Computed values

Formula	Space group	Case	Functional	Result
intermetallic Ti3In	Pm-3m	Ge at the In position, on 1 of 8 sublattice sites	rev-vdW-DF2	N(E) within ~0.4 eV of E_F 1.331 states/eV per atom
ullmannite-type IrSbS	-	-	HSE	calculated largest energy gap near the Fermi level 2.201 eV; calculated energy of the lowest unoccupied state relative to the highest occupied state 2.201 eV
intermetallic Hf2Fe3Sn(10-10) surface	P63/mmc	t_film = 13.1 Å	r²SCAN	net magnetization 0.9 μB per atom
MnFe3Co2	Cmmm	(100) surface, 7.9 Å film	HSEsol	calculated bandgap 0.0 eV